Within OFR2, C5H6N2S5 [P-1] is found to have a hole mass (harmonic mean over directions) of 3.581 m_e.
ordered Cd$_{0.75}$Mg$_{0.25}$S$_{0.75}$Te$_{0.25}$ [P3m1, trigonal] (under 4 GPa) was studied in PBEsol (remark: doubtful: the gap is so narrow that the bands may be inverted), where its hole mass (harmonic mean over directions) equals 0.241 m_e.
Ce$_{2}$TiO$_{6}$ [P$\bar{3}$m1, trigonal] was studied in optB86b-vdW (remark: doubtful), where its hole mass (harmonic mean over directions) equals 1.010 m_e.
NaHgTe [C2/m, monoclinic] was studied in LDA, where its hole mass (harmonic mean over directions) equals 0.369 m_e.
Within r2SCAN+D3(BJ), In3AlP3As [Cm] (+2.4% biaxial strain in the (010) plane) is found to have a hole mass (harmonic mean over directions) of 0.190 m_e.
GeHfO3 [Pm-3m] (at 9 GPa) was studied in PBEsol (remark: doubtful), where its hole mass (harmonic mean over directions) equals 1.605 m_e.
C6H10S2 [P21/c] (+1.5% biaxial strain in the (001) plane) was studied in r2SCAN+rVV10, where its hole mass (harmonic mean over directions) equals 1.612 m_e.
Within r²SCAN, M'-type YTaO$_{4}$ is found to have a hole mass (harmonic mean over directions) of 1.894 m_e.